Calculations on Hf on Pt's site in Pt (space group Fm-3m) with PBEsol (remark: this method missed its lab check) yield a relaxation volume of 3.5 Å3, a rate of change of formation energy with (111) in-plane biaxial tensile strain of -49 meV/% and a strain derivative of the defect formation energy under uniaxial tension along [100] of -11 meV/%.

With RPBE, we obtain for the (32-53) twin in WC-type TaN (remark: not checked against measurements; a lower structure may exist) a grain boundary energy of 2.850 J/m2.

With r²SCAN, we obtain for Y-doped m-HfO2 (P21/c), 18.8 cat% Y, with 4.69% compensating O vacancies (relaxed lattice parameters and positions (zero stress), one Hf26Y6O61 SQS, no configurational averaging) (remark: not checked against measurements; the polar phase is strongly distorted) a ΔE relative to the polar Pca2_1 phase of -17.3 meV per formula unit.

With r²SCAN, we obtain for an O atom (of a hydroxyl; neighbours Ga at 1.95 Å (which has 4 O), Ga at 2.07 Å (5 O), In at 2.53 Å (6 O); H at 0.981 Å; 0.98 Å from the defect) at interstitial H (charge -1; as a hydroxyl; nearest metals Ga at 2.5 Å, Ga at 2.5 Å, Zn at 2.6 Å, Zn at 3.0 Å and In at 3.3 Å) in InGaZnO4 in the amorphous phase (remark: such values missed their lab check; a learned potential made the glass; it may ionize in a larger cell; metals trap two of the electrons, and in HSE06 such forms are almost never as stable as charge +1; includes a lasting rearrangement of the glass; the sign means little, as η is near 1) a ¹⁷O C_Q of 5.96 MHz and a quadrupolar asymmetry of 0.91.

With ωB97M-V//ωB97X-D3(BJ), we obtain for the gas-phase dissociation SiH2(NMe2)2 → SiH(NMe2)2 + H (remark: not checked against measurements) a BDE at 0 K of 3.96 eV.

With r2SCAN+rVV10, we obtain for the reaction C2H2(g) → C2H2* (addition to dangling bonds; one C atom bonds to each site) at an atom of a step's edge and a top atom bonded to it (bare C and bare Si) on otherwise H-terminated 4H-SiC(0001) with bilayer steps (periodic surface cell, 2.62 nm²) a TS distance between the two C atoms that become bonded of 2.72 Å, a R(C-Si) in the transition-state geometry, new bond of 2.11 Å and a lower limit of the transition-state imaginary frequency of 189 cm⁻¹.

Calculations on hydrogen interstitial close to the amorphous SiO2/amorphous InGaZnO4 interface (amorphous InGaZnO4 layer, 5.3 Å away from interface 1, bonded to 1 oxygen when the charge is +1 and to 1 gallium when it is -1) with HSE06 (remark: one site in one model; one charge is only metastable; the glass itself may hold the carrier; this method missed its lab check) yield a (+1/-1) charge transition level above the VBM of amorphous InGaZnO4 of 3.50 eV, an E_CBM(a-InGaZnO4) − ε(+1/-1) of -0.87 eV, a (+1/-1) charge transition level above the VBM of amorphous SiO2 of 3.86 eV and an E_CBM(a-SiO2) − ε(+1/-1) of 3.62 eV.

Calculations on tetrakis(dimethylamido)molybdenum adsorbed on (3 NH2 + 1 NH3) per 4 top Al atoms on AlN(0001) (simulation cell cross-section 1.00 nm²) with transition-state theory on HSE06-D3(BJ)//r2SCAN+rVV10 (remark: not checked against measurements; the polar slab has an unscreened field) yield an Arrhenius activation energy of molecular desorption at 250 °C of 0.60 eV, a common logarithm of k_des in s⁻¹ for the molecularly adsorbed species leaving intact at 150 °C of 10.2, a common logarithm of k_des in s⁻¹ for the molecularly adsorbed species leaving intact at 250 °C of 11.6, a common logarithm of k_des in s⁻¹ for the molecularly adsorbed species leaving intact at 350 °C of 12.5 and a common logarithm of k_des in s⁻¹ for the molecularly adsorbed species leaving intact at 450 °C of 13.2.

With RPBE, we obtain for copper incorporated on the aluminum sublattice in Al3Sc (space group Pm-3m) (remark: not checked against measurements) a formation energy relative to the most stable Cu site in the extreme Al-rich limit, where a native defect has zero formation energy of 0.00 eV, a formation energy relative to the most stable Cu site in the extreme Sc-rich limit, where a native defect has zero formation energy of 0.00 eV and a formation energy above that of the most favorable Cu site, for chemical potentials at the middle of their allowed range of 0.00 eV.

With r2SCAN+rVV10//rev-vdW-DF2, we obtain for the reaction Mo(C2H4)I3* → MoI3* + C2H4* on Mo(110) (remark: the same calculation in rev-vdW-DF2 missed its lab check; the barrier may be far too high, as the path may not begin at the reactant's lowest pose; only an estimate, as no saddle converged) an activation barrier relative to the adsorbed reactant of 0.67 eV.

With transition-state theory on optB88-vdW//r2SCAN+rVV10, we obtain for the reaction O-H* + Hf(MeCp)2Me(OMe) → O-Hf(MeCp)2(OMe)* + CH4 (Hf(MeCp)2Me(OMe) = methoxo(methyl)bis(methylcyclopentadienyl)hafnium) at a full inhibitor layer of trimethoxy(propyl)silane (bound by Si(nPr)(OMe)3 + H* → SiC5H13O2* + CH4O; 2.5 per nm²) on a-HfO2 with an OH site density of 6.7 sites/nm² (1.19 nm² supercell, gas pressure 10 Pa) (remark: not checked against measurements; from a constrained structure, not a true saddle; one patch of a glass that a learned potential made; with estimated vibrations) a log10 of the rate constant from the adsorbed state in s⁻¹ at 250 °C of -35.5.

With PBE0-D3(BJ)/SMD//B3LYP-D4, we obtain for the aqueous cleavage of the Hf-O bond of Hf(OH)3-OZr(OH)3 (a cluster model of doped or mixed HfO2) by HF with H3O⁺ (3 further explicit waters, etchant at 1 mol/L, its parts already together, a second alternative to the lowest path found, a path on which the metal first binds the new group) (remark: this method missed its lab check; the metal has fewer neighbors than in many solids, so may react far more easily than its film; the metal may hold too few waters; ωB97M-V's barriers on metals are below measured ones; forms with a further bridge, which can be much lower, were left out) a ΔG‡(25 °C, largest rise from reactants or any earlier minimum) of 68.9 kJ/mol.

Calculations on Chevrel-phase LaMo6S8 (at the r2SCAN equilibrium geometry) with r2SCAN + Boltzmann transport with a constant mean free path (remark: not checked against measurements) yield a three-axis-averaged transverse orbital Δρ/ρ(0) at Bℓ = 100 T nm (ℓ the mean free path) of 1.3 %, a three-axis-averaged transverse orbital Δρ/ρ(0) at Bℓ = 1000 T nm (ℓ the mean free path) of 35 %, an orbital Δρ/ρ (B ∥ I, three-axis average, Bℓ = 100 T nm) of 0.55 % and an orbital Δρ/ρ (B ∥ I, three-axis average, Bℓ = 1000 T nm) of 18 %.

With scalar-relativistic Hartree-Fock, we obtain for an isolated neutral S–S atom pair (energies in the center-of-mass system, classical scattering by the repulsive branch of the lowest state identified) (remark: not checked against measurements) a MTCS at 100 eV of 3.23 Å², a MTCS at 300 eV of 1.78 Å², a MTCS at 1000 eV of 0.777 Å² and a MTCS at 3000 eV of 0.328 Å².

With transition-state theory on rev-vdW-DF2//r2SCAN+rVV10, we obtain for the reaction [C4H9O3P]H* + MoCl5 → [C4H9O3P]MoCl4* + HCl at a full inhibitor layer of butylphosphonic acid (bound by BuPO3H2 + OH* → PC4H10O3* + H2O; 5.6 per nm²) on Cu2O(100) model of the Cu native oxide, with 5.6 bridging OH sites per nm² (1.43 nm² supercell, gas pressure 10 Pa) (remark: not checked against measurements; from a constrained structure, not a true saddle; the adsorbed precursor is ionized, so this holds only at about one per cell; the final products' energy is unknown; with estimated vibrations) a log10 of the net rate per site in s⁻¹ at 250 °C, ignoring competing reactions of -43.1, a log10 of the net rate per site in s⁻¹ at 400 °C, ignoring competing reactions of -33.4 and a log10 of the net rate per site in s⁻¹ at 550 °C, ignoring competing reactions of -27.2.

With r2SCAN+rVV10, we obtain for the reaction SnCl4(g) → SnCl3* + Cl* (dissociative adsorption) at two bonded surface atoms (bare Si and bare Si) on otherwise H-covered Si(110) (1.25 nm² cell) (remark: this method missed its lab check on barriers; no saddle was found) a reaction barrier referenced to the starting point of the path of 0.00 eV.

Calculations on Mo3Si (110) (space group Pm-3n) (outer planes as cut: Mo2/Mo2/Si2/Mo2 at depths of 0.0/0.9/1.7/2.6 Å) with r2SCAN+rVV10//rev-vdW-DF2 (remark: not checked against measurements) yield a vacuum work function of 4.70 eV.

Calculations on the gas-phase dissociative ionization e⁻ + Zr(OMe) → Zr⁺ + OCH3 + 2 e⁻ with CCSD(T)//ωB97X-D3(BJ) (remark: not checked against measurements; an atom's spin-orbit lowering may be too small) yield a 0 K thermochemical threshold energy of 11.57 eV.

Calculations on the reaction C6H13S* + H2O → HexSH + OH* at a full inhibitor layer of hexanethiol (bound by HexSH → C6H13S* + ½ H2; 5.7 per nm²) on bare Ru(0001) surface (1.57 nm² supercell, gas pressure 10 Pa) with transition-state theory on rev-vdW-DF2//r2SCAN+rVV10 (remark: r2SCAN+rVV10 missed its lab check on layers' densities and losses; a higher saddle may lie on the way) yield an Arrhenius activation energy referenced to the adsorbed state at 250 °C of 1.17 eV, a log10 of the rate constant from the adsorbed state in s⁻¹ at 250 °C of 0.8, a common logarithm of the rate coefficient for the reverse process (per second) at 250 °C of 11.8 and a log10 of the reactive sticking probability at 250 °C of -20.5.

With PBEsol, we obtain for Gd,Nb-codoped polar orthorhombic HfO2 (Pca2₁) with 3.12% Gd and 3.12% Nb on the cation sites (relaxed lattice parameters and positions (zero stress), one Hf30GdNbO64 SQS, no configurational averaging) (remark: not checked against measurements) a Hill-averaged bulk modulus of 215 GPa and a GH of 110 GPa.

With r2SCAN+rVV10, we obtain for a single Mo atom on unsupported monolayer hexagonal BN with one B vacancy at 6% equibiaxial tensile strain (remark: this method missed its lab check) a binding energy at the most stable site, relative to the free atom (positive = bound) of 9.63 eV, a transition-state energy relative to the isolated atom, for passage through the sheet of -9.09 eV, an energy relative to bulk Mo at its deepest site of -3.64 eV, a ΔETS for passing through the sheet (ref. bulk Mo) of -3.10 eV, a ΔE at the most stable site, relative to an adatom on the defect-free sheet of -9.33 eV and an energy relative to an adatom on the pristine sheet at the transition state for passing through of -8.80 eV.

With r2SCAN ΔSCF on HSE06 geometries, we obtain for an O atom (bonded to 2 Si at 1.61 to 1.63 Å with an angle of 144°; 3.9 Å from the defect's centre; 1.8 Å into the amorphous SiO2 from the interface) at a Si dangling bond (backed by three Si, a model of the Pb1 centre) with N in place of the Si (charge 0; 1.2 Å into the Si from the interface) in a stack of SiO2 film on the Si(001) substrate (remark: atoms' shifts narrowly missed their lab check; one small model of the interface) an O 1s BE shift vs. the same atom without the defect of -0.05 eV.

With LAK on r2SCAN geometries, we obtain for an O atom (bonded to 2 In and 1 Ga; 2.24 Å from the defect) at interstitial H (charge -1; as H on metal; nearest metals In at 1.8 Å, In at 2.0 Å, Ga at 2.1 Å, In at 2.6 Å and In at 3.5 Å) in amorphous mixed oxide of indium, gallium and zinc in the atomic proportions 4:2:3 (remark: such values missed their lab check; a learned potential made the glass; usually not the lowest form at this charge) a ¹⁷O C_Q of 5.56 MHz.

With LAK on r2SCAN geometries, we obtain for an H atom (of a hydroxyl; nearest O at 1.004 and 1.61 Å; its O has In at 2.27 Å (which has 6 O), In at 2.32 Å (6 O), In at 2.44 Å (5 O)) at interstitial H (charge -1; as a hydroxyl; nearest metals Ga at 2.5 Å, In at 2.5 Å, In at 2.6 Å, In at 2.7 Å and Zn at 2.8 Å) in amorphous mixed oxide of indium, gallium and zinc in the atomic proportions 1:1:4 (remark: such values missed their lab check, which had only other elements; a learned potential made the glass; it may ionize in a larger cell; metals trap two of the electrons, and in HSE06 such forms are almost never as stable as charge +1; includes a lasting rearrangement of the glass) a ²H C_Q of 0.176 MHz and a quadrupolar asymmetry of 0.10.